DFT results

- Ga2O3 in the amorphous state, Ga atom (with a share of the trapped electrons; neighbours O at 1.87, 1.91 and 1.91 Å; nearest metal Ga at 2.49 Å; 1.65 Å from the defect) at an O vacancy holding one H (charge -1; as H on metal; the missing O was bonded to 3 Ga; nearest metals Ga at 1.4 Å, Ga at 1.7 Å, Ga at 2.1 Å, Ga at 3.1 Å and Ga at 3.5 Å): LAK on r2SCAN geometries (remark: such values missed their lab check; a learned potential made the glass; metals trap two of the electrons) ⁷¹Ga quadrupolar coupling constant C_Q -11.8 MHz, η (EFG) 0.31
- hexagonal Ru (ruthenium) [P63/mmc, #194], S adatom on the (0001) surface, close-packed A step (square-faceted riser), non-reconstructed (01-19) vicinal with terraces of mean width 10.5 Å bounded alternately by A and B steps, S midway between steps at an fcc hollow site with 3 terrace Ru neighbors, line density 1 S per 8.1 Å of step: PBEsol (remark: converged only to about 0.04 eV) work-function shift Δφ with respect to the clean surface 0.03 eV